At the RPBE ΔSCF on r2SCAN+rVV10 geometries level, a surface Ti atom (bonded to H and 7 Si, and to C of the adsorbate; 0.1 Å below the adsorbate-free surface's top heavy atom) beside reacted Ta(NtBu)(NEt2)3 (split into C12H29N3Ta (on Si and Ti) and C4H10N (on Si and Ti)) on bare C54-phase TiSi2(001) (adsorption density 0.64 nm⁻²) (remark: its lab check passed, but had no case like this; the thin slab distorts; the surface is metastable, as it has a lower form; its calibration, in a metal, may not carry over; other products may be lower) shows a BE(Ti 2p3/2) relative to the Fermi edge with single-line experimental calibration of 453.61 eV. At the detailed balance with unit sticking on RPBE//rev-vdW-DF2 level, O3 adsorbed on the Rh(211) surface (remark: the same calculation in rev-vdW-DF2 missed its lab check on binding energies; some starts fell apart, so it may be short-lived) shows a log10 of the rate constant for desorption in s⁻¹ at 200 °C of -9.0, a log10 of the rate constant for desorption in s⁻¹ at 300 °C of -4.7 and a log10 of the rate constant for desorption in s⁻¹ at 400 °C of -1.8. At the HSE06-D3(BJ)//r2SCAN+rVV10 level, the reaction [C7H17NO2Si]H* + Hf(NMe2)4 → [C7H17NO2Si]Hf(NMe2)3* + HNMe2 (Hf(NMe2)4 = tetrakis(dimethylamido)hafnium) at a full inhibitor layer of (3-aminopropyl)triethoxysilane (bound by APTES + H* → SiC7H18NO2* + C2H6O; 1.4 per nm²) on amorphous SiO2 with 4.1 OH per nm² (1.45 nm² cell) (remark: not checked against measurements; a higher saddle may lie on the way; one patch of a glass that a learned potential made; the slab has a lower form) shows a saddle-point energy relative to the isolated reactants of -0.27 eV and an energy barrier with respect to the adsorbed state of 0.46 eV. At the transition-state theory on r2SCAN+rVV10 level, the reaction O-H* + Ru(EtCp)2 → O-Ru(EtCp)* + EtCpH (Ru(EtCp)2 = bis(ethylcyclopentadienyl)ruthenium) at a full inhibitor layer of acetic acid (bound by AcOH + OH* → C2H3O2* + H2O; 4.5 per nm²), less one molecule per cell, on hydroxylated monoclinic ZrO2(-111), with 4.5 bridging OH per nm² (1.33 nm² cell, gas at 10 Pa) (remark: not checked against measurements; with estimated vibrations) shows an Arrhenius activation energy at 250 °C, relative to the adsorbed state of 3.00 eV, a base-10 logarithm of the Arrhenius A factor for reaction from the adsorbed precursor state in s⁻¹ at 250 °C of 12.5, a log10[k(250 °C)/s⁻¹] for the adsorbed precursor state reacting of -16.4, a log10(k_rev/s⁻¹) at 250 °C of 5.4 and a log10 of the fraction of impinging molecules that react at 250 °C of -24.8. According to a collision-limit estimate on ωB97M(2)//PBE0-D3(BJ), the gas-phase reaction Si(NMe2)3(OMe) → Si(NMe2)3 + OMe (remark: not checked against measurements) has a log10 of an upper bound on the high-pressure rate constant in s⁻¹ at 200 °C of -36.3, a log10 of an upper bound on the high-pressure rate constant in s⁻¹ at 300 °C of -26.5 and a log10 of an upper bound on the high-pressure rate constant in s⁻¹ at 400 °C of -19.7. At the LC-ωPBE-D3(BJ)/SMD//B3LYP-D4 with no outer waters level, the reaction [Ni(H2O)6]²⁺ + C2H6O7P2²⁻ ⇌ [Ni(C2H6O7P2)(H2O)4] + 2 H2O in aqueous solution (ligand, in any protonation state: 1-hydroxyethane-1,1-diphosphonate) (remark: the same calculation in ωB97M-V/SMD missed its lab check; the method's mean absolute error on like measurements is 8.8 log units) shows a log10 of the stability constant at 25 °C of 16.2. At the harmonic transition-state theory on r2SCAN+rVV10//rev-vdW-DF2 level, Al(CH3CH(CH2)CH3)(Cp)_ads → Al(Cp)_ads + CH3CH(CH2)CH3_ads on CoAl(110) (Al/Co termination, Cp = cyclopentadienyl) (remark: the same calculation in rev-vdW-DF2 missed its lab check on barriers; the program warned about an electronic state; a much lower path may exist; the slab's lower magnetic state isn't used) shows a log10 of the rate constant of the forward reaction in s⁻¹ at 200 °C of -4.9, a log10 of the rate constant of the forward reaction in s⁻¹ at 300 °C of -1.6 and a log10 of the rate constant of the forward reaction in s⁻¹ at 400 °C of 0.8. According to rev-vdW-DF2//r2SCAN+rVV10, the reaction MoCl5 → MoCl4* + Cl* at a full inhibitor layer of acetic acid (bound by AcOH → C2H3O2* + ½ H2; 7.2 per nm²) on pristine Pt(111) (1.67 nm² surface unit cell) (remark: not checked against measurements; a surface atom is drawn up, over an unknown barrier; includes a rearrangement of the surface; the inhibitors move aside, over an unknown barrier) has a ΔE, separated reactants → adsorbed products of 0.15 eV. According to detailed balance with unit sticking on r2SCAN+rVV10//rev-vdW-DF2, an adsorbed I atom on the Si-terminated IrSi(011) surface (axes b < a < c) (remark: the same calculation in rev-vdW-DF2 missed its lab check on binding energies) has a log10 of the rate constant for desorption in s⁻¹ at 200 °C of -14.1, a log10 of the rate constant for desorption in s⁻¹ at 300 °C of -9.2 and a log10 of the rate constant for desorption in s⁻¹ at 400 °C of -5.8. At the DFT-r2SCAN level, an In atom (neighbours O at 2.06, 2.07, 2.21 and 2.45 Å; H at 1.90 Å; nearest metal Zn at 2.80 Å; 1.9 Å from the defect) at an O vacancy holding one H (charge 0; as H on metal; the missing O was bonded to 1 In and 2 Zn; nearest metals Zn at 1.9 Å, In at 2.4 Å, Zn at 2.9 Å, Ga at 3.1 Å and Ga at 3.4 Å) in amorphous InGaZnO4 with a low mass density of 5.24 g cm⁻³ (remark: a learned potential made the glass; the structure isn't a minimum in HSE06; this form is never the stable one in HSE06) shows an atomic s spin population ρs in the PAW sphere of 0.012 electrons, an on-site p spin magnetisation within the PAW radius of 0.013 electrons and a nd↑ − nd↓ in the atom's PAW sphere of 0.003 electrons. According to DFT-PBEsol, thorium at the Σ9 (221)[1-10] symmetric tilt grain boundary in fcc iridium (Γ = 1/0.89 atoms/nm²) (remark: only its sign in r2SCAN was checked against measurements) has a solute-induced change in the work of separation per solute atom in the Rice-Wang model, solute staying where cleavage leaves it (negative = embrittling) of -1.95 eV. According to DFT-HSE06, a near-interface Si dangling bond with three N back-bonds at Si3N4 on both polar faces of Al0.25Ga0.75N (1.0 Å into the amorphous Si3N4 from interface 2, the N face, (000-1), of Al0.25Ga0.75N against Si3N4, total charge 0, reaction: Si• + H2 → Si-H + H) (remark: one path at one site in one model; the products have a lower arrangement; not checked against measurements) has a back-reaction barrier, Eb,rev of 0.12 eV and a ΔE = E_final − E_initial of 0.45 eV. According to DFT-HSE06, O vacancy near the amorphous HfO2/amorphous InGa3Zn2O8 interface (d = 0.1 Å from interface 2 into a-HfO2, first shell 2 Hf / 1 In / 1 Zn) (remark: one site in one model; a metastable level; not converged with the cell's size; this method missed its lab check) has an E(+1/0) − EV, with EV of amorphous InGa3Zn2O8 of 2.58 eV, a depth of the (+1/0) defect level below the conduction band edge of amorphous InGa3Zn2O8 of 0.28 eV, an E(+1/0) − EV, with EV of amorphous HfO2 of 2.52 eV and a depth of the (+1/0) defect level below the conduction band edge of amorphous HfO2 of 3.04 eV. According to rev-vdW-DF2, the Mo3Si(100) surface [Pm-3n] (outer planes as cut: Mo/Mo2Si/Mo/Mo2Si at depths of 0.0/1.2/2.4/3.7 Å) (remark: not checked against measurements) has a vacuum work function of 4.24 eV. According to DFT-PBEsol, a Mo monomer on Al(111) (remark: the same calculation in r2SCAN+rVV10 missed its lab check on metal adatoms; functionals disagree on its spin) has an energy change on adsorbing an isolated atom on the surface (negative if bound) of -3.653 eV. At the r2SCAN+rVV10 level, ZrCl4/hydroxylated α-Al2O3(0001), bridging OH density 15.3 nm⁻² (molecular adsorption, coverage 0.73 nm⁻²) shows a shortest bond from adsorbate Zr to surface O of 2.23 angstrom, a length of the shortest O-H···Cl H-bond, measured from the surface H atom to the acceptor of 2.20 angstrom and a maximum change in Zr–Cl bond length upon adsorption of 0.231 angstrom. At the HSE06 (partly with r2SCAN force constants) + T-matrix and Boltzmann transport level, F on O's site in monoclinic HfO2 [P21/c] (threefold O site, charge -1, no free-carrier scattering, 1e20 defects/cm³, averaged over directions) (remark: the same calculation in r2SCAN missed its lab check on dopants that give free carriers; the defect's scattering is probably a little low; the change in the bonds probably reaches beyond the atoms calculated; the host's anharmonic force constants fit less well than usual) shows a κL at 200 K of 17.6 W/(m·K), a κL at 400 K of 8.71 W/(m·K) and a κL at 600 K of 6.00 W/(m·K). At the DFT-r2SCAN level, an In atom (bonded to 4 O; to 5 O without the defect; 2.63 Å from the defect) at an O vacancy holding one H (charge +1; as H on metal; the missing O was bonded to 2 In and 1 Ga; nearest metals Ga at 1.8 Å, In at 2.6 Å, In at 2.6 Å, Ga at 2.9 Å and In at 3.6 Å) in amorphous In-Ga oxide (In:Ga = 3:1) (remark: such values missed their lab check, which had only other elements; a learned potential made the glass) shows a C_Q (e²qQ/h) of ¹¹⁵In of -338 MHz and a quadrupolar asymmetry of 0.70. At the RPBE + a wind-force scattering model level, the hop of a single Ta impurity into an adjacent Ru vacancy in Ru [P6_3/mmc] (hop length 2.7 Å, hop vector (1, 1, 0) in units of the lattice vectors a, b, c) (remark: the same calculation in r2SCAN missed its lab check; its sign is often wrong in transition metals) shows a wind effective charge–resistivity product K for current along the hop direction (negative if the atom is pushed with the electrons) of 104 μΩ cm. According to ωB97M-V//ωB97X-D3(BJ), gaseous Nb(NtBu)F2 (name: (tert-butylimido)difluoroniobium) has a Nb 4d character of the added electron's orbital in the geometry-optimised anion of 59 %, a Nb 5s character of the added electron's orbital in the geometry-optimised anion of 38 % and an excess-electron orbital RMS radius (optimised anion) of 1.8 angstrom. At the rev-vdW-DF2 level, CH2CNCH adsorbed on Al/Ir-terminated IrAl(110) shows a shortest C–Ir bond length between adsorbate and surface of 2.05 angstrom, a shortest C–Al bond length between adsorbate and surface of 2.33 angstrom, an intra-adsorbate C–H bond length of 1.10 angstrom, a length of the longest C-N bond within the adsorbed species of 1.33 angstrom and a C–C bond distance in the adsorbate of 1.49 angstrom. According to PBE0-D3(BJ), gaseous As(iPr)Cl2 has a coordination bond length As-C, central atom to ligand of 1.977 angstrom, a coordination bond length As-Cl, central atom to ligand of 2.186 angstrom, an intrinsic atomic orbital charge on the central As of 0.71 e and a Q_Bader of the central As of 1.17 e. At the DFT-r2SCAN level, N interstitial at the (112)[1-10] symmetric tilt GB in C11b WSi2 (Γ = 1/0.82 atoms/nm²) (remark: not checked against measurements) shows an E_seg at the most stable site, relative to a bulk WSi2 interstitial site (negative = bound) of -1.55 eV. According to RPBE//rev-vdW-DF2, SiCl2CH2CHCH2 adsorbed on Co/Si-terminated CoSi2(110) (remark: the same calculation in rev-vdW-DF2 missed its lab check) has a formation energy referenced to gas-phase CH4, SiH4, HCl and H2 of 1.12 eV. According to ωB97M-V//ωB97X-D3(BJ), the gas-phase EI fragmentation pathway MoHF4 + e⁻ → MoHF3 + F⁺ + 2e⁻ (remark: not checked against measurements) has a thermodynamic threshold energy at 0 K of 21.22 eV. At the scalar-relativistic r2SCAN level, an isolated pair of neutral C and Ga atoms (lowest electronic state found, the interaction energy over the bare nuclei's repulsion) (remark: not checked against measurements) shows a V(r)/[Z₁Z₂e²/(4πε₀r)] at a separation of 1.5 Å of -0.000184 and a V(r)/[Z₁Z₂e²/(4πε₀r)] at a separation of 1.6 Å of -0.00108. At the DFT-PBEsol level, a (001) superlattice of rutile TiO2 and SiO2 (5 and 1 cation planes in turn, stress-free, space group C2/m, the ideal rutile cell's axes a ≤ b, single domain at 0 K and fixed strain) (remark: the same calculation in r2SCAN+rVV10 missed its lab check; undoped rutile TiO2 comes out much too soft) shows a cross-plane relative permittivity εr between applied fields of ±1 MV/cm of 130, an induced polarization perpendicular to the layers at E = 1 MV/cm of 11.41 μC/cm² and a dielectric energy density under a field of 1 MV/cm applied normal to the layers of 5.41 J/cm³. According to LC-ωPBE-D3(BJ)/SMD//B3LYP-D4, H3PO4-promoted Si–O hydrolysis in water of Si(CH3)2(OH)-OSi(OH)3 (a cluster model of low-k organosilicate glass) (3 additional explicit water molecules, 1 M etchant, associative mechanism) (remark: this method missed its lab check; in ωB97M-V/SMD it lies below a neighboring minimum, so is no barrier from that side) has a Gibbs energy of activation for TS1 measured from the separated reactants (Si-O formation and H transfer, 25 °C) of 99.1 kJ/mol and a G(TS2) − G(separated reactants) for Si–O bond breaking with H transfer at 25 °C of 104.6 kJ/mol. According to DFT-r2SCAN, cobalt segregated at the Ru(0001)∥Si-terminated 3C-SiC(111) coincidence interface (one solute atom per 0.76 nm², with SiC strained 1.4% and 1.4% to fit a 4:3 surface-cell match at 30° rotation) (remark: not checked against measurements; an idealized interface, with no sites tried inside the SiC) has an E_seg at the most favorable segregation site, relative to a substitutional site in bulk Ru (negative if bound) of -0.36 eV. At the a collision-limit estimate on CCSD(T)//PBE0-D3(BJ) level, the gas-phase reaction Sr(OiPr)2 → Sr(OiPr) + OiPr (remark: not checked against measurements) shows a log10 of an upper bound on the high-pressure rate constant in s⁻¹ at 200 °C of -25.1, a log10 of an upper bound on the high-pressure rate constant in s⁻¹ at 300 °C of -17.4 and a log10 of an upper bound on the high-pressure rate constant in s⁻¹ at 400 °C of -12.1. According to transition-state theory on HSE06-D3(BJ)//r2SCAN+rVV10, tricarbonyl(trimethylenemethane)ruthenium adsorbed on a full inhibitor layer of 3-hexyne (bound by hexyne + H* → C6H11*; 2.7 per nm²), less one molecule per cell, on a-TiO2 with an OH site density of 4.1 sites/nm² (1.46 nm² surface unit cell) (remark: not checked against measurements; one patch of a glass that a learned potential made; with estimated vibrations) has an Arrhenius E_des for intact molecular desorption at 250 °C of 0.63 eV, a log10 of the first-order rate constant for molecular desorption in s⁻¹ at 150 °C of 10.1, a log10 of the first-order rate constant for molecular desorption in s⁻¹ at 250 °C of 11.5 and a log10 of the first-order rate constant for molecular desorption in s⁻¹ at 350 °C of 12.5. At the DFT-HSE06 level, Y on Zn's site in wurtzite ZnO [P63mc] (in its lowest form at each charge) (remark: not checked against measurements) shows a lowest of the three principal elastic dipole components, charge +1, Fermi level pinned to the VBM (positive = lattice dilation) of 7.3 eV, an intermediate principal value of the force dipole tensor (elastic dipole, positive for dilation of the crystal) in the +1 charge state, EF at the valence band top of 11.8 eV and a most positive principal value of the elastic dipole tensor for charge state +1, Fermi level pinned at the VBM (positive for an expansive defect) of 11.8 eV.